DFT results

Compound, Space group, System, Method, Result, observed
CaAl3Zn, I4mm, -, DFT (r2SCAN), calculated density 3.141 g/cc; average nearest-neighbor distance ⟨dNN⟩ 2.666 Å; lattice parameter along the a axis 4.162 Å; c-axis lattice parameter 11.38 Å; first-shell ⟨d⟩ at the Al site 2.767 Å, -
SnPtS2SeTe, P1, -, r2SCAN+D3(BJ), calculated density 6.767 g/cc; average nearest-neighbor distance ⟨dNN⟩ 2.509 Å; lattice parameter along the a axis 6.969 Å; lattice parameter b 7.014 Å; c-axis lattice parameter 7.481 Å; Pt–neighbour distance averaged over the 6 closest atoms 2.517 Å, -
In3BP4, Amm2, -, DFT (r2SCAN), calculated density 4.537 g/cc; average nearest-neighbor distance ⟨dNN⟩ 2.274 Å; lattice parameter along the a axis 3.944 Å; lattice parameter b 7.886 Å; c-axis lattice parameter 11.28 Å; avg. NN distance at the In site (4 neighbors) 2.524 Å, -
SbF3, Cmcm, -, DFT (r2SCAN), calculated density 5.017 g/cc; average nearest-neighbor distance ⟨dNN⟩ 2.083 Å; lattice parameter along the a axis 3.592 Å, SbF3 (Ama2): density = 4.385 g/cm³ (298 K)
Y2NiAg, Amm2, -, DFT (r2SCAN), calculated density 6.396 g/cc; average nearest-neighbor distance ⟨dNN⟩ 2.864 Å; lattice parameter along the a axis 4.550 Å; lattice parameter b 3.756 Å; c-axis lattice parameter 10.46 Å; avg. NN distance at the Ni site (9 neighbors) 2.945 Å, -
ordered SrSnAs0.5P0.5, Pm, -, DFT (PBEsol), calculated density 5.231 g/cc; average nearest-neighbor distance ⟨dNN⟩ 2.872 Å; As–neighbour distance averaged over the 2 closest atoms 2.434 Å; P–neighbour distance averaged over the 2 closest atoms 2.434 Å, -
spinel Mg2GeO4, -, "ε_[001] = +3.6%, uniaxial", DFT (r2SCAN), calculated density 4.323 g/cc; average nearest-neighbor distance ⟨dNN⟩ 1.866 Å; shortest Mg–X distance (X in the first shell) 2.050 Å; longest center-to-vertex distance in the Mg coordination polyhedron 2.122 Å; average transverse strain -0.941 %, "unstrained Mg2GeO4 (spinel, Fd-3m): density = 4.389 g/cm³ (single crystal, 298 K)"
LaCl2Br, R-3m, -, HSE06+D3, calculated density 4.278 g/cc; average nearest-neighbor distance ⟨dNN⟩ 2.961 Å; lattice parameter along the a axis 4.902 Å; c-axis lattice parameter 32.42 Å; first-shell ⟨d⟩ at the Cl site 3.095 Å, -
La3CuGeSe7, P63, -, hybrid DFT (HSE06), calculated density 5.930 g/cc; average nearest-neighbor distance ⟨dNN⟩ 2.526 Å; lattice parameter along the a axis 10.77 Å; c-axis lattice parameter 6.161 Å; Ge–neighbour distance averaged over the 4 closest atoms 2.358 Å, a = 10.62 Å (hexagonal)
A15 Zr3Sn, -, -, DFT (r2SCAN), calculated density 7.281 g/cc; average nearest-neighbor distance ⟨dNN⟩ 2.901 Å; lattice parameter along the a axis 5.635 Å; Sn–neighbour distance averaged over the 12 closest atoms 3.150 Å, "a = 5.634 Å (beta-W type, Guinier X-ray diffraction)"
Sr4ZnAu, P4/mmm, -, DFT (r2SCAN), calculated density 4.440 g/cc; average nearest-neighbor distance ⟨dNN⟩ 3.334 Å; lattice parameter along the a axis 5.461 Å; c-axis lattice parameter 7.687 Å; avg. NN distance at the Zn site (8 neighbors) 3.347 Å, -
ordered MgTe0.5Se0.5, P4/mmm, 1/1 superlattice, DFT (r2SCAN), calculated density 4.516 g/cc; average nearest-neighbor distance ⟨dNN⟩ 2.856 Å; lattice parameter along the a axis 4.054 Å; c-axis lattice parameter 5.711 Å; Se–neighbour distance averaged over the 6 closest atoms 2.863 Å; Te–neighbour distance averaged over the 6 closest atoms 2.863 Å, -
Ag2HgGeS2TeSe, P1, -, DFT (r2SCAN), calculated density 6.111 g/cc; average nearest-neighbor distance ⟨dNN⟩ 2.424 Å; lattice parameter along the a axis 5.846 Å; lattice parameter b 5.878 Å; c-axis lattice parameter 7.251 Å; avg. NN distance at the Ge site (4 neighbors) 2.371 Å, -
Ga7Sb5As2, R3m, -, DFT (r2SCAN), calculated density 5.458 g/cc; average nearest-neighbor distance ⟨dNN⟩ 2.571 Å; lattice parameter along the a axis 4.251 Å; c-axis lattice parameter 72.73 Å; avg. NN distance at the Sb site (4 neighbors) 2.629 Å, -
ordered TaAl1.5In0.5, Fmmm, -, DFT (r2SCAN), calculated density 6.982 g/cc; average nearest-neighbor distance ⟨dNN⟩ 2.779 Å; lattice parameter along the a axis 5.585 Å; lattice parameter b 9.581 Å; c-axis lattice parameter 9.914 Å; avg. NN distance at the In site (6 neighbors) 2.827 Å, -
Ag2PSe4, I-42m, -, DFT (r2SCAN), calculated density 4.870 g/cc; average nearest-neighbor distance ⟨dNN⟩ 2.327 Å; lattice parameter along the a axis 6.661 Å; c-axis lattice parameter 8.648 Å; avg. NN distance at the Ag site (4 neighbors) 2.623 Å, -
NaIn2I2Cl, C2/c, -, DFT (r2SCAN), calculated density 4.400 g/cc; average nearest-neighbor distance ⟨dNN⟩ 3.009 Å; lattice parameter along the a axis 7.508 Å; lattice parameter b 14.99 Å; c-axis lattice parameter 7.909 Å; conventional unit-cell parameter β 113.3 degrees, -
Cs2LiInF6, P-3m1, -, DFT (r2SCAN), calculated density 4.533 g/cc; average nearest-neighbor distance ⟨dNN⟩ 2.283 Å; lattice parameter along the a axis 6.306 Å; c-axis lattice parameter 5.335 Å; avg. NN distance at the In site (6 neighbors) 2.078 Å, -
RbCsPtF6, P312, -, hybrid DFT (HSE06), calculated density 4.195 g/cc; average nearest-neighbor distance ⟨dNN⟩ 2.165 Å; lattice parameter along the a axis 6.704 Å; c-axis lattice parameter 5.365 Å; avg. NN distance at the Cs site (6 neighbors) 2.876 Å, -
ordered ReSTe0.25Se0.75, R3m, -, DFT (r2SCAN), calculated density 8.710 g/cc; average nearest-neighbor distance ⟨dNN⟩ 2.438 Å; lattice parameter along the a axis 6.988 Å; c-axis lattice parameter 16.74 Å; Te–neighbour distance averaged over the 3 closest atoms 2.778 Å; Se–neighbour distance averaged over the 3 closest atoms 2.649 Å, -
YPdAg4, R3m, -, DFT (r2SCAN), calculated density 9.182 g/cc; average nearest-neighbor distance ⟨dNN⟩ 2.854 Å; lattice parameter along the a axis 5.405 Å; c-axis lattice parameter 13.44 Å; first-shell ⟨d⟩ at the Ag site 2.951 Å, -
MgIn2GeO6, R-3, -, hybrid DFT (HSE06), calculated density 6.421 g/cc; average nearest-neighbor distance ⟨dNN⟩ 1.955 Å; lattice parameter along the a axis 5.312 Å; c-axis lattice parameter 13.42 Å; avg. NN distance at the In site (3 neighbors) 2.079 Å, -
TaOsRh2, P4/mmm, -, DFT (PBEsol), calculated density 16.65 g/cc; average nearest-neighbor distance ⟨dNN⟩ 2.721 Å; lattice parameter along the a axis 3.848 Å; c-axis lattice parameter 3.885 Å; avg. NN distance at the Os site (12 neighbors) 2.730 Å, -
GaAl3P2NAs, Pm, -, DFT (r2SCAN), calculated density 3.458 g/cc; average nearest-neighbor distance ⟨dNN⟩ 2.159 Å; lattice parameter along the a axis 6.074 Å; lattice parameter b 3.683 Å; c-axis lattice parameter 6.472 Å; conventional unit-cell parameter β 90.36 degrees, -
ordered Y2In0.5Ga0.5N3, P2/m, -, hybrid DFT (HSE06), calculated density 6.502 g/cc; average nearest-neighbor distance ⟨dNN⟩ 2.335 Å; lattice parameter along the a axis 5.855 Å; lattice parameter b 3.386 Å; c-axis lattice parameter 8.040 Å; conventional unit-cell parameter β 90.15 degrees, -
BaCa3Pd, Pm-3m, -, DFT (r2SCAN), calculated density 3.105 g/cc; average nearest-neighbor distance ⟨dNN⟩ 3.138 Å; lattice parameter along the a axis 5.796 Å; avg. NN distance at the Ca site (2 neighbors) 2.898 Å, -
Ta3Ti2N5, P-6m2, -, DFT (PBEsol), calculated density 11.51 g/cc; average nearest-neighbor distance ⟨dNN⟩ 2.173 Å; lattice parameter along the a axis 2.909 Å; c-axis lattice parameter 13.95 Å; avg. NN distance at the Ti site (6 neighbors) 2.159 Å, -
ordered CoSi0.5Ge1.5, Pn-3m, -, DFT (r2SCAN), calculated density 7.170 g/cc; average nearest-neighbor distance ⟨dNN⟩ 2.392 Å; lattice parameter along the a axis 5.524 Å; Si–neighbour distance averaged over the 4 closest atoms 2.392 Å; Ge–neighbour distance averaged over the 4 closest atoms 2.392 Å, -
Au2Cu2TiS4, I-42m, -, DFT (r2SCAN), calculated density 6.621 g/cc; average nearest-neighbor distance ⟨dNN⟩ 2.354 Å; lattice parameter along the a axis 5.504 Å; c-axis lattice parameter 11.54 Å; avg. NN distance at the Au site (4 neighbors) 2.545 Å, -
Cd2ZrO4, Imma, -, DFT (r2SCAN), calculated density 6.311 g/cc; average nearest-neighbor distance ⟨dNN⟩ 2.140 Å; lattice parameter along the a axis 6.413 Å; lattice parameter b 6.533 Å; c-axis lattice parameter 9.547 Å; first-shell ⟨d⟩ at the Cd site 2.273 Å, -
Lu2Mn3NiGe4, C222, -, DFT (PBEsol), calculated density 9.251 g/cc; average nearest-neighbor distance ⟨dNN⟩ 2.480 Å; lattice parameter along the a axis 5.478 Å; lattice parameter b 10.33 Å; c-axis lattice parameter 5.480 Å; Mn–neighbour distance averaged over the 4 closest atoms 2.354 Å, -
Zn6S2Te3Se, P1, -, DFT (r2SCAN), calculated density 5.227 g/cc; average nearest-neighbor distance ⟨dNN⟩ 2.429 Å; lattice parameter along the a axis 7.087 Å; lattice parameter b 7.098 Å; c-axis lattice parameter 7.098 Å; Se–neighbour distance averaged over the 4 closest atoms 2.482 Å, -